Simulation summary

* TiCdAl2As4 in I-4: DD-r2SCANH with spin-orbit coupling theoretical energy band gap 1.52 eV
* LuBiO4 in P2/c: HSE06 theoretical energy band gap 2.01 eV
* ordered Ba<sub>0.5</sub>Ca<sub>0.5</sub>H<sub>2</sub> in P-1, no. 2: r2SCAN theoretical energy band gap 2.60 eV
* Mg24Zn4CrV3O32 in I4/mmm: r2SCANh theoretical energy band gap 1.62 eV